Calculated properties

AlN (P63mc), I2 stacking fault on (0001), with 2×10²⁰ free electrons per cm³ | r²SCAN (remark: not checked against measurements) | fault energy 157 mJ/m²
BeTe (F-43m), (111) lamella of four hexagonal-stacked layers, two-interface total | LDA on r2SCAN geometries (remark: not checked against measurements) | fault energy 39.6 mJ/m²
InSb (F-43m), (110) antiphase boundary, laterally shifted from the ideal geometry, 3% out-of-plane tension, constant-stress work term included | HSE06 on r2SCAN geometries (remark: not checked against measurements; the cell has little or no gap) | fault energy 218 mJ/m²
ZnS (F-43m), (111) CTB, rotation twin, hole density of 10×10²⁰ /cm³ in the valence band | r²SCAN (remark: not checked against measurements) | fault energy 6.8 mJ/m²